## C$_4$Hf$_3$NbTa$_4$ (P1)
DFT-r2SCAN results
compression modulus: 213 GPa

## Ta2W2Nb (I4mm)
DFT-PBEsol results
N(E) within ~0.2 eV of E$_F$: 0.841 states/eV per atom
Hill shear modulus: 66.51 GPa
E$_{Hill}$: 182.8 GPa
second-order elastic constant C$_{11}$: 363.1 GPa
second-order elastic constant C$_{12}$: 183.4 GPa
second-order elastic constant C$_{13}$: 181.9 GPa

## Heusler AlIr$_2$Mn
HISS results
N(E) within ~0.2 eV of E$_F$: 0.239 states/eV per atom
spin polarization ratio near the Fermi energy: 36.67 %
largest local magnetic moment (spin contribution): 4.205 Bohr magnetons

## AgCaGaZn (F$\bar{4}$3m)
PET-OMAD-S (machine-learned potential) results
remark: without LO-TO splitting
maximum zone-center phonon frequency (no LO-TO splitting): 229 cm-1